formula	symmetry	case	functional	result
MoCoSi	F$\bar{4}$3m	Al atom occupying a Si lattice site, 25% Al	DFT-PBE	lattice constant a 5.566 Å; mean distance from the doped site to its 4 nearest neighbours 2.470 Å; change in volume per atom 1.105 %
rutile-type silica	-	Sn atom occupying a Si lattice site, 1 in 16	DFT-PBE	lattice constant a 4.274 Å; lattice constant c 2.731 Å; mean distance from the doped site to its 6 nearest neighbours 1.995 Å; change in volume per atom 3.356 %
RuCoNi	P3m1	-	DFT-PBEsol	lattice constant a 2.557 Å; lattice constant c 6.112 Å; density 10.50 g/cm³; mean distance to the nearest neighbour 2.481 Å; shortest distance between two atoms 2.467 Å
Co3NiFe8	Pm-3m	In substituting for Fe, 1 in 16	DFT-PBEsol	lattice constant a 5.428 Å; mean distance from the doped site to its 4 nearest neighbours 2.476 Å; change in volume per atom 2.421 %
Sr$_2$H$_3$NSe$_6$	P$\bar{6}$2m	-	DFT-r2SCAN	lattice constant a 8.342 Å; lattice constant c 4.381 Å; density 4.190 g/cm³; mean distance to the nearest neighbour 1.891 Å; mean distance from Sr to its 15 nearest neighbours 3.445 Å
SnSi$_5$Ge$_5$C	Pm	In atom occupying a Si lattice site (site 1 of 5), 1 in 10	DFT-PBEsol	lattice constant a 6.728 Å; lattice constant b 3.839 Å; lattice constant c 9.609 Å; mean distance from the doped site to its 4 nearest neighbours 2.523 Å; change in volume per atom 2.424 %
gold(I) bromide	-	Se atom occupying a Br lattice site in a sheet, 1 in 18	DFT-PBEsol	lattice constant a 5.866 Å; lattice constant b 5.760 Å; height between the outermost atoms 4.225 Å; mean distance from the doped site to its 2 nearest neighbours 2.379 Å; change in area per atom 0.046 %
ZrSnS$_4$	P2/m	P atom occupying a S lattice site (next to 2 Sn and 1 Zr), 6.25% P	PBE+D3(BJ)	lattice constant a 5.630 Å; lattice constant b 3.641 Å; lattice constant c 6.517 Å; mean distance from the doped site to its 3 nearest neighbours 2.640 Å; change in volume per atom -0.043 %
Ca$_4$P$_2$O	Fmmm	N atom occupying an O lattice site, under +1.5% of biaxial strain in the (110) plane (on the ordered crystal's own axes), 1 in 5	DFT (LDA)	lattice constant a 6.194 Å; lattice constant b 6.330 Å; lattice constant c 14.95 Å; mean distance from the doped site to its 4 nearest neighbours 2.221 Å; change in volume per atom 0.543 %
C49-titanium disilicide	-	Ga atom occupying a Si lattice site (8-fold site), under +1.5% of biaxial strain in the (010) plane, 4.17% Ga	DFT-PBE	lattice constant a 3.600 Å; lattice constant b 13.46 Å; lattice constant c 3.632 Å; mean distance from the doped site to its 8 nearest neighbours 2.656 Å; change in volume per atom 0.227 %
Na4HgP2	R-3m	Ge substituting for P, 1 in 8	DFT-r2SCAN	lattice constant a 4.994 Å; lattice constant c 25.76 Å; mean distance from the doped site to its nearest neighbour 2.483 Å; change in volume per atom 1.506 %
zinc metastannate	R3c	Ta atom occupying a Sn lattice site, 1 in 8	DFT-PBE	lattice constant a 5.361 Å; lattice constant c 14.29 Å; mean distance from the doped site to its 6 nearest neighbours 2.025 Å; change in volume per atom 0.930 %
ZrTiTaN$_3$	P3m1	Hf atom occupying a Ta lattice site, 1 in 4	DFT-PBEsol	lattice constant a 3.104 Å; lattice constant c 7.611 Å; mean distance from the doped site to its 6 nearest neighbours 2.198 Å; change in volume per atom 0.826 %
TiMoN$_2$	P$\bar{6}$m2	Sb atom occupying a Mo lattice site, 25% Sb	DFT-PBEsol	lattice constant a 2.892 Å; lattice constant c 5.544 Å; mean distance from the doped site to its 6 nearest neighbours 2.287 Å; change in volume per atom 4.244 %
CdHg$_4$ZnSe$_6$	Cm	-	DFT-PBEsol	lattice constant a 7.394 Å; lattice constant b 12.80 Å; lattice constant c 7.399 Å; β of the conventional cell 109.4 °
TiTa$_2$NbC$_4$	P2/m	Hf atom occupying a Ta lattice site (site 2 of 2), 12.5% Hf	DFT-PBE	lattice constant a 5.455 Å; lattice constant b 3.152 Å; lattice constant c 5.464 Å; mean distance from the doped site to its 6 nearest neighbours 2.255 Å; change in volume per atom 0.679 %
In$_3$AlP$_2$As$_2$	Pmm2	-	DFT-r2SCAN	lattice constant a 4.155 Å; lattice constant b 8.352 Å; lattice constant c 5.892 Å
InAlPAs	P3m1	Se atom occupying an As lattice site, under +1% of biaxial strain in the (0001) plane (on the ordered crystal's own axes), 11.1% Se	DFT-PBEsol	lattice constant a 4.119 Å; lattice constant c 6.678 Å; mean distance from the doped site to its 4 nearest neighbours 2.633 Å; change in volume per atom 0.357 %
SrCaNi$_4$As$_4$	C2/m	-	DFT-PBEsol	lattice constant a 10.76 Å; lattice constant b 4.085 Å; lattice constant c 8.169 Å; density 6.622 g/cm³; mean distance to the nearest neighbour 2.499 Å; β of the conventional cell 112.4 °
Bi$_5$SbTe$_9$	Cm	-	PBE+D3(BJ)	lattice constant a 22.70 Å; lattice constant b 4.366 Å; lattice constant c 11.27 Å; density 7.697 g/cm³; mean distance to the nearest neighbour 3.080 Å; β of the conventional cell 116.6 °
Ga$_4$B$_2$P$_5$Sb	P3m1	-	DFT-PBE	lattice constant a 3.738 Å; lattice constant c 18.73 Å
RuCo$_2$PtAl$_4$	Cmmm	under -1.5% of biaxial strain in the (001) plane ({100} on the underlying tetragonal axes)	DFT-PBEsol	lattice constant a 5.695 Å; lattice constant b 11.34 Å; lattice constant c 3.046 Å
Fe$_3$Co	R$\bar{3}$m	Zn atom occupying a Co lattice site, 20% Zn	DFT (LDA)	lattice constant a 7.818 Å; lattice constant c 2.391 Å; mean distance from the doped site to its 8 nearest neighbours 2.426 Å; change in volume per atom 0.591 %
WMoO6	P4mm	Nb substituting for W, 1 in 4	DFT-PBEsol	lattice constant a 5.319 Å; lattice constant c 3.988 Å; mean distance from the doped site to its 5 nearest neighbours 1.930 Å; change in volume per atom 1.173 %
SnCd$_2$Se$_2$Te	P3m1	As atom occupying a Se lattice site (next to 3 Cd and 3 Sn), 1 in 8	DFT-PBEsol	lattice constant a 4.125 Å; lattice constant c 10.11 Å; mean distance from the doped site to its 6 nearest neighbours 2.835 Å; change in volume per atom -0.930 %
HfZr$_2$Ti$_2$N$_5$	R3m	S atom occupying a N lattice site (next to 3 Hf and 3 Ti), 20% S	DFT-PBEsol	lattice constant a 3.181 Å; lattice constant c 40.46 Å; mean distance from the doped site to its 6 nearest neighbours 2.582 Å; change in volume per atom 10.08 %
PtNi$_3$	Cmmm	Cu atom occupying a Ni lattice site (next to 8 Ni and 4 Pt), 16.7% Cu	DFT-PBEsol	lattice constant a 5.108 Å; lattice constant b 7.104 Å; lattice constant c 2.615 Å; mean distance from the doped site to its 12 nearest neighbours 2.560 Å; change in volume per atom 0.896 %
Si	I41/amd	under -0.8% of biaxial strain in the (001) plane	DFT-PBEsol	lattice constant a 3.822 Å; lattice constant c 5.460 Å
GeSi$_3$	R3	-	DFT-PBEsol	lattice constant a 6.702 Å; lattice constant c 19.18 Å
LiNi$_2$Tl	P6$_3$/mmc	Cd atom occupying a Li lattice site, 1 in 6	DFT-PBEsol	lattice constant a 4.220 Å; lattice constant c 7.513 Å; mean distance from the doped site to its 6 nearest neighbours 2.551 Å; change in volume per atom 2.330 %
WMoPt2	Pmm2	-	DFT-r2SCAN	lattice constant a 2.735 Å; lattice constant b 4.481 Å; lattice constant c 4.956 Å
Ga$_6$SbBi$_5$	Pmm2	-	DFT-r2SCAN	lattice constant a 4.467 Å; lattice constant b 13.45 Å; lattice constant c 6.288 Å